formula, system, functional, remark, Mo 3d5/2 core-electron binding energy (CEBE) from EF on a scale anchored to one measured line [eV], molybdenum 3d5/2 core-electron binding energy shift (ΔCEBE) from the same level in the substrate [eV]
bare Mo(110), "surface Mo atom (bonded to 10 Mo, and to Cl of the adsorbate; level with the adsorbate-free surface's top heavy atom; one of 3 alike) beside the adsorbed product of the step SiH2Cl* → SiH2* + Cl* (earlier: SiH2Cl2 dissociates at its bond to Cl), coverage 0.89 per nm²", PBEsol ΔSCF on r²SCAN+rVV10 geometries, "its lab check passed, but had no case like this; the product may have lower forms", 227.76, -0.13